Calculated properties

PBEsol predicts that La1 S2 Sc1 (space group P4/mmm) (in the LaYS<sub>2</sub> lattice) has a calculated energy gap of 0.00 eV.